DFT results

corundum-type Lu2S3
functional: hybrid DFT (HSE06)
ε_∞: 5.45
refractive index: 2.33
linear birefringence: 0.010
sub-gap reflectivity R: 0.160
electronic polarisability: 16.9 Å³ per formula unit

Sr2Mn(BO3)2 (C2/m)
functional: hybrid DFT (HSE06)
ε_∞: 3.10
refractive index: 1.76
linear birefringence: 0.080
sub-gap reflectivity R: 0.076
electronic polarisability: 12.8 Å³ per formula unit

BiLa3O7 (Cmcm)
functional: hybrid DFT (HSE06)
ε_∞: 4.22
refractive index: 2.06
linear birefringence: 0.006
sub-gap reflectivity R: 0.119
electronic polarisability: 21.8 Å³ per formula unit

Ag2AsPSe4 (P1)
functional: hybrid DFT (HSE06)
ε_∞: 7.41
refractive index: 2.72
linear birefringence: 0.389
sub-gap reflectivity R: 0.214
electronic polarisability: 33.3 Å³ per formula unit

GeB2F8 (C2)
functional: r2SCAN and r2SCAN+rVV10
ε_∞: 2.22
ε_ionic: 9.51
refractive index: 1.49
linear birefringence: 0.070
sub-gap reflectivity R: 0.039
electronic polarisability: 8.82 Å³ per formula unit

CaBi2Te4 (R-3m)
functional: r2SCAN and r2SCAN+rVV10
ε_∞: 13.9
ε_ionic: 22.8
refractive index: 3.73
linear birefringence: 0.650
sub-gap reflectivity R: 0.333
electronic polarisability: 46.7 Å³ per formula unit

Ba4O3F2 (C2/m)
functional: DFT (r2SCAN)
ε_∞: 3.02
ε_ionic: 15.1
refractive index: 1.74
linear birefringence: 0.094
sub-gap reflectivity R: 0.073
electronic polarisability: 20.3 Å³ per formula unit

Cs3AuGe4 (Pmmn)
functional: hybrid DFT (HSE06)
ε_∞: 7.42
refractive index: 2.72
linear birefringence: 1.088
sub-gap reflectivity R: 0.214
electronic polarisability: 47.9 Å³ per formula unit

V3CrZn2O8 (R-3)
functional: r2SCAN+U and HSE06
ε_∞: 4.50
ε_ionic: 6.69
refractive index: 2.12
linear birefringence: 0.040
sub-gap reflectivity R: 0.129
electronic polarisability: 19.0 Å³ per formula unit

C12H12GdNaO12 (C2221)
functional: hybrid DFT (HSE06)
ε_∞: 2.53
refractive index: 1.59
linear birefringence: 0.182
sub-gap reflectivity R: 0.052
electronic polarisability: 31.1 Å³ per formula unit

GaAl3N4 (Cm)
functional: hybrid DFT (HSE06)
ε_∞: 4.38
refractive index: 2.09
linear birefringence: 0.038
sub-gap reflectivity R: 0.125
electronic polarisability: 10.8 Å³ per formula unit

Cu2Sr2SeSF2 (P4mm)
functional: hybrid DFT (HSE06)
ε_∞: 4.75
refractive index: 2.18
linear birefringence: 0.309
sub-gap reflectivity R: 0.138
electronic polarisability: 18.5 Å³ per formula unit

Ti2CaO5 (Pmmn)
functional: hybrid DFT (HSE06)
ε_∞: 3.72
refractive index: 1.93
linear birefringence: 0.059
sub-gap reflectivity R: 0.101
electronic polarisability: 11.6 Å³ per formula unit

SnBa2Se3F2 (Pnma)
functional: r2SCAN and r2SCAN+rVV10
ε_∞: 4.72
ε_ionic: 5.37
refractive index: 2.17
linear birefringence: 0.143
sub-gap reflectivity R: 0.137
electronic polarisability: 26.8 Å³ per formula unit

SnK2Cl6 (P21/c)
functional: hybrid DFT (HSE06)
ε_∞: 2.76
refractive index: 1.66
linear birefringence: 0.002
sub-gap reflectivity R: 0.062
electronic polarisability: 21.5 Å³ per formula unit
expt.: SnK2Cl6 (Fm-3m): refractive index = 1.6717 (single crystal, at 486.1 nm)

elpasolite-type N2H8NaCrF6
functional: r2SCAN+U and HSE06
remark: has imaginary modes
ε_∞: 2.12
refractive index: 1.46
linear birefringence: 0.000
sub-gap reflectivity R: 0.034
electronic polarisability: 9.87 Å³ per formula unit
highest polar longitudinal optical phonon frequency: 3520 1/cm

BaCu4TiO(PO4)4 (P4212)
functional: hybrid DFT (HSE06)
ε_∞: 3.15
refractive index: 1.77
linear birefringence: 0.007
sub-gap reflectivity R: 0.078
electronic polarisability: 32.8 Å³ per formula unit

InTaO4 (I41md)
functional: DFT (r2SCAN)
ε_∞: 4.64
ε_ionic: 33.0
refractive index: 2.15
linear birefringence: 0.079
sub-gap reflectivity R: 0.134
electronic polarisability: 9.67 Å³ per formula unit

Zn3TeO6 (R3)
functional: hybrid DFT (HSE06)
ε_∞: 3.94
refractive index: 1.99
linear birefringence: 0.034
sub-gap reflectivity R: 0.109
electronic polarisability: 12.7 Å³ per formula unit

NaCu2NbS4 (Ama2)
functional: hybrid DFT (HSE06)
ε_∞: 4.45
refractive index: 2.11
linear birefringence: 0.256
sub-gap reflectivity R: 0.127
electronic polarisability: 24.4 Å³ per formula unit

Ca3In2As4 (Pnnm)
functional: r2SCAN and r2SCAN+rVV10
ε_∞: 10.4
ε_ionic: 8.93
refractive index: 3.22
linear birefringence: 0.086
sub-gap reflectivity R: 0.277
electronic polarisability: 41.5 Å³ per formula unit

Sr2NH (R-3m)
functional: DFT (r2SCAN)
ε_∞: 5.04
ε_ionic: 13.2
refractive index: 2.24
linear birefringence: 0.062
sub-gap reflectivity R: 0.147
electronic polarisability: 10.8 Å³ per formula unit

AlP2O6F (C2/c)
functional: hybrid DFT (HSE06)
ε_∞: 2.30
refractive index: 1.52
linear birefringence: 0.006
sub-gap reflectivity R: 0.042
electronic polarisability: 8.92 Å³ per formula unit

IrYO4 (P21/c)
functional: PBEsol+U
ε_∞: 19.3
ε_ionic: 13.4
refractive index: 4.39
linear birefringence: 1.352
sub-gap reflectivity R: 0.395
electronic polarisability: 14.7 Å³ per formula unit